DFT results

## FeNi4 [I4/m]
PBEsol results
bulk modulus: 224 GPa

## TaVPt6 [Cmmm, orthorhombic]
HSE06 results
bulk modulus: 268 GPa

## Ga2AlN2P [Cm]
PET-OMAD-S (machine-learned potential) results
bulk modulus: 138 GPa

## YScAl2N4 [C2/m]
MACE-MPA-0 (machine-learned potential) results
bulk modulus: 196 GPa